With r2SCAN, we obtain for KTl2TaO4 (space group Cm) (-1.5% biaxial strain in the (001) plane, other dimensions held) a strain energy per atom of 1.988 meV/atom and a mean biaxial stress (tension positive) of -1.038 GPa.
Calculations on ordered Ge₀.₅Si₀.₅O₂ (space group I4₁md) (uniaxially strained by +1% along [110]) with r2SCAN yield a strain energy per atom of 0.677 meV/atom and an axial stress under uniaxial loading (tensile positive) of 2.543 GPa.
Calculations on Sr₂CAs₂ClBr (space group Cm) (uniaxially strained by -0.5% along [010]) with PBEsol yield a strain energy per atom of 0.043 meV/atom and an axial stress under uniaxial loading (tensile positive) of -0.097 GPa.
With WC, we obtain for chalcostibite CuSbS₂ ((001) in-plane biaxial strain of -2.4%) a strain energy per atom of 7.708 meV/atom and a mean biaxial stress (tension positive) of -2.600 GPa.
Calculations on Fr₄Na₄Te₃Se (space group I4mm) (uniaxially strained by +2% along [110]) with r2SCAN yield a strain energy per atom of 1.090 meV/atom and an axial stress under uniaxial loading (tensile positive) of 0.446 GPa.
Calculations on CsSnH (space group Ama2) (+1.5% shear strain between [010] and [100]) with PET-MAD-S 1.6 (machine-learned potential) yield a strain energy per atom of 0.139 meV/atom and a shear stress component of 0.073 GPa.
Calculations on PtAu5 (space group Cmmm) (-3.6% biaxial strain in the (100) plane) with SevenNet-l3i5 (machine-learned potential) yield a strain energy per atom of 15.49 meV/atom and a mean biaxial stress (tension positive) of -4.493 GPa.
Calculations on GaAl₃As₂Sb₂ (space group P3m1) ([0001]–[112̄0] shear strain: +1.12%) with PET-OMat-S (machine-learned potential) yield a strain energy per atom of 0.274 meV/atom and a shear stress component of 0.293 GPa.
Calculations on SrPtTeO6 (space group P312) (-1.5% biaxial strain in the (0001) plane) with r2SCAN+D3(BJ) yield a strain energy per atom of 5.586 meV/atom and a mean biaxial stress (tension positive) of -4.263 GPa.
Calculations on Al3PAsSb (space group Cm) (+2.25% shear strain between [010] and [001]) with PET-OMat-S+D3(BJ) (machine-learned potential) yield a strain energy per atom of 1.448 meV/atom and a shear stress component of 0.861 GPa.
With PET-OMat-S (machine-learned potential), we obtain for RuCoNiAl₃ (space group P4mm) ((001) in-plane biaxial strain of -2%) a strain energy per atom of 8.798 meV/atom and a mean biaxial stress (tension positive) of -5.643 GPa.
With r2SCAN, we obtain for Sr₂Lu₂Cu₂Se₃S₃ (space group Cm) (uniaxially strained by +3% along [010]) a strain energy per atom of 7.161 meV/atom and an axial stress under uniaxial loading (tensile positive) of 3.373 GPa.